DFT results

compound, symmetry, system, method, remark, work function φ [eV]
monoclinic HgSn3SbAs, "P21/m, No. 11", "(0 0 1) face, 8.9 Å film", HSE06, doubtful, 4.21
TiNb3CN3, R3m, "(11-20) surface, 6.2 Å film", r2SCAN+SOC, -, 3.51
tetragonal Sc8Ta, "I4/mmm, No. 139", "(0 0 1) face, 9.0 Å film", r²SCAN, -, 3.15
Zr3S2Se4, -, "Bi substituting for Se (site 1 of 2) in a sheet, 1 in 12", r2SCAN+D3(BJ)-ATM, doubtful, 5.45
Ti5Mo, P-1, "(110) surface, 7.9 Å film", HSE06, -, 3.89
rhombohedral SrZn3, "R-3m, No. 166", "(11-20) face, 6.5 Å film", r2SCAN+SOC, -, 3.55
trigonal Ba2In6Sn, "P-3m1, No. 164", "(11-20) face, 13.5 Å film", r²SCAN, -, 3.71
Ca2LaAg2Ge2, R-3m, "(11-20) surface, 4.6 Å film", PBEsol, -, 3.11
orthorhombic ScPd, "Cmcm, No. 63", "(0 0 1) face, 8.9 Å film", r²SCAN, -, 3.84
SrFe2ZrO6, Pmn21, "(110) surface, 8.8 Å film", optPBE-vdW, not the ground state, 4.02
monoclinic W2P3, "C2/m, No. 12", "(1 0 0) face, 10.4 Å film", vdW-DF, -, 5.39
tetragonal Zr3Ti2Zn, "P4/mmm, No. 123", "(1 1 0) face, 4.3 Å film", r²SCAN, -, 3.84
tetragonal YZr2N3, "I4/mmm, No. 139", "(0 0 1) face, 13.9 Å film", optB86b-vdW, doubtful, 2.57
orthorhombic IrCuB, "Fdd2, No. 43", "(1 0 0) face, 8.6 Å film", HSE06, -, 5.01
tetragonal BaMn2Bi2, "I4/mmm, No. 139", "(1 0 1) face, 4.3 Å film", r²SCAN, not the ground state, 3.42
L10 NbIr, -, "(1 0 1) face, 11.4 Å film", r²SCAN, "doubtful: the cells may differ in a second way, such as a distortion that only some of them made, so their differences needn't come from the stated change", 4.24
trigonal Nb2CSTe, "P3m1, No. 156", "2D sheet, 2 layers", HISS, doubtful, 5.96
hexagonal CoNi5, "P-6m2, No. 187", "(11-20) face, 3.7 Å film", HSE06, "doubtful: the run may have ended in a false, metastable or unconverged electronic or spin state", 4.26
Sc3Cu2Al, P4/mmm, "(101) surface, 6.1 Å film", r²SCAN, -, 3.67
TiSi2-type TiGe2, -, "(1 1 0) face, 4.3 Å film", r²SCAN, -, 3.98
Ba4Ag2N, -, "(010)-oriented film, about 12 Å thick (on the ordered crystal's own axes), with Ca for the outermost Ba", GAM, -, 2.52
Hf4RhPd, Cmmm, "(010) surface, 10.5 Å film", LDA, -, 3.51
tetragonal Ag3Cu2, "P4/nmm, No. 129", "(1 0 1) face, 8.4 Å film", HSE06, doubtful, 4.15
Pt2Pd3Zn2, -, "(100)-oriented film, about 13 Å thick (on the ordered crystal's own axes), with Au for the outermost Pd", vdW-DF-cx, -, 4.63
tetragonal ZrPt5Zn4, "P4/mmm, No. 123", "(1 1 0) face, 4.1 Å film", r²SCAN, -, 4.49
tetragonal Pd2CuIn, "I4/mmm, No. 139", "(1 0 0) face, 4.1 Å film", r2SCAN+SOC, doubtful, 4.65
NbFe4B2, Cmmm, "(100) surface, 5.0 Å film", HSE06, doubtful, 4.34
cubic ScZrRh2, "Fm-3m, No. 225", "(1 1 0) face, 9.1 Å film", r²SCAN, -, 4.06
tetragonal MgTi2Pt2, "P4/mbm, No. 127", "(1 0 0) face, 11.3 Å film", HSE06, -, 4.09
orthorhombic TaNb2Mo3, "Amm2, No. 38", "(0 1 0) face, 9.6 Å film", r2SCAN+SOC, -, 3.76
D019 Fe3Ge, -, "(10-10) face, 4.4 Å film", HSE06, -, 4.74
WMoVSe6, Cm, "sheet, 2 layers", BEEF-vdW, -, 5.42